formula  symmetry  system  functional  remark  result
TaTiSi2  Cmmm  -3% biaxial strain in the (001) plane, other dimensions held  PET-OMat-S (machine-learned potential)  -  E_strain 28.42 meV per atom; half-trace of the in-plane stress tensor (compression negative) -10.52 GPa
SnGeSi4O12  C2  -1.6% biaxial strain in the (001) plane  MS2  doubtful: it includes the strain energy of another functional's geometry  E_strain 1.812 meV per atom
ordered In0.5Ga0.5S  P-6m2  ε = +3% along [0001], all other strain components zero  PBE+D3(BJ)  -  E_strain 1.818 meV per atom; uniaxial tensile stress (negative in compression) 0.875 GPa
O2Si  P6_222  +0.5% [0001] uniaxial strain  WC  -  E_strain 0.109 meV per atom; uniaxial tensile stress (negative in compression) 0.510 GPa
GaAl3As4  Pm  +1.5% shear strain between [001] and [100]  GFN1-xTB (tight binding)  -  E_strain 0.356 meV per atom; shearing stress (τ) 0.344 GPa
trigonal Te  P3221  +3.6% uniaxial strain along [0001], other dimensions held  SevenNet-l3i5+D3(BJ) (machine-learned potential)  doubtful: it relaxed to a cell whose proportions differ from the given one's by over 8%  E_strain 7.199 meV per atom; uniaxial tensile stress (negative in compression) 0.917 GPa
N7Ti6Zr  C2/m  (001) plane strained biaxially by +1.6%  GFN1-xTB (tight binding)  -  E_strain 6.997 meV per atom; half-trace of the in-plane stress tensor (compression negative) 6.408 GPa
MoO5V  -  2D slab, uniaxial strain εyy = +2%, y in-plane and ⊥ shortest lattice vector  SevenNet-l3i5 (machine-learned potential)  -  E_strain -0.369 meV per atom; σ2D (uniaxial, tensile positive) 0.037 N/m
PbSO3  P21/m  +1.5% biaxial strain in the (010) plane  PET-MAD-S 1.6 (machine-learned potential)  -  E_strain 2.113 meV per atom; half-trace of the in-plane stress tensor (compression negative) 1.452 GPa
rock-salt PbTe  -  ε = +2.4% along [001], all other strain components zero  GFN1-xTB (tight binding)  -  E_strain 16.07 meV per atom; uniaxial tensile stress (negative in compression) 6.819 GPa
ordered Sc0.75Ga0.25N  P4/mmm  [100]–[001] shear strain: +2.4%  PBEsol  -  E_strain 3.080 meV per atom; shearing stress (τ) 3.805 GPa
Al2O3  R3m  -3% biaxial strain in the (0001) plane  PET-OMAD-S (machine-learned potential)  -  E_strain 32.41 meV per atom; half-trace of the in-plane stress tensor (compression negative) -20.19 GPa
O4SiTi  C2  (001) plane strained biaxially by +1%  rigid-ion Morse (force field)  -  E_strain 2.411 meV per atom; half-trace of the in-plane stress tensor (compression negative) 1.931 GPa
NiPtRu2  P4/mmm  -1.2% [100] uniaxial strain  PET-OMat-S (machine-learned potential)  -  E_strain 1.548 meV per atom; uniaxial tensile stress (negative in compression) -3.040 GPa
O6PbSrTiZr  F-43m  (001) plane strained biaxially by +3.6%  PET-OMat-S+D3(BJ) (machine-learned potential)  -  E_strain 33.28 meV per atom; half-trace of the in-plane stress tensor (compression negative) 10.44 GPa
Si6C  R3m  -2.25% uniaxial strain along [11-20]  Tersoff (force field)  -  E_strain 4.823 meV per atom; uniaxial tensile stress (negative in compression) -4.063 GPa